With r2SCAN, we obtain for ε-Lu2S3 a formation energy per atom of -2.34 eV/atom.

In experiments on Si3N4 (β, P63), the formation enthalpy is -827.8 kJ/mol. Calculations on willemite-II Si3N4 in I-43d, #220 with PBEsol yield a formation energy per atom of -1.14 eV/atom.

With SevenNet-0 (machine-learned potential), we obtain for Hf9Ta3In10 in C2/m a formation energy per atom of -0.06 eV/atom.

Calculations on rhombohedral Ag4AuCuSn6 in R-3, #148 with optB88-vdW (remark: doubtful: it includes the strain energy of another functional's geometry) yield a formation energy per atom of -0.01 eV/atom.

Calculations on monoclinic Sb4Se3Te3 in C2/m, #12 with PET-OMAD-S (machine-learned potential) yield a formation energy per atom of -0.18 eV/atom.

With PBE, we obtain for TaGe2 in P6222 (remark: doubtful: it includes the strain energy of another functional's geometry) a formation energy per atom of -0.20 eV/atom.

In the lab, CuInSe2 (I-42d) shows a formation enthalpy of -200 kJ/mol. Calculations on α-CuInSe2 with PBEsol (remark: doubtful: it includes the strain energy of another functional's geometry) yield a formation energy per atom of -0.39 eV/atom.

Calculations on InAu3O2 in Pmma with PBE yield a formation energy per atom of -0.10 eV/atom.

Calculations on monoclinic YAlSc4In2N8 in C2/m, #12 with PBEsol yield a formation energy per atom of -1.31 eV/atom.

With PET-OMAD-S (machine-learned potential), we obtain for monoclinic TaSnTe4 in P2/m, #10 (remark: doubtful: it includes the strain energy of another functional's geometry) a formation energy per atom of -0.21 eV/atom.

In experiments on AlCu (C2/m), the formation enthalpy is -9.8 kcal/mol (298 K). With LDA, we obtain for hexagonal AlCu in P-6m2, #187 (remark: doubtful: it includes the strain energy of another functional's geometry) a formation energy per atom of -0.13 eV/atom.

With r2SCAN+rVV10, we obtain for CaBi2 in Cmcm (remark: doubtful: it includes the strain energy of another functional's geometry) a formation energy per atom of -0.62 eV/atom.

Calculations on a nanosheet of PdNb2Se5S with PBE yield a formation energy per atom of -0.73 eV/atom.

Calculations on hexagonal Na3Cl2Br in P-6m2, #187 with PBEsol+D3 yield a formation energy per atom of -1.98 eV/atom.

With PBE, we obtain for orthorhombic PdNiSi2 in Pmc21, #26 (remark: doubtful: it includes the strain energy of another functional's geometry) a formation energy per atom of -0.47 eV/atom.

Calculations on orthorhombic AlInGaPSb2 in C2221, #20 with PET-OMAD-S (machine-learned potential) yield a formation energy per atom of -0.16 eV/atom.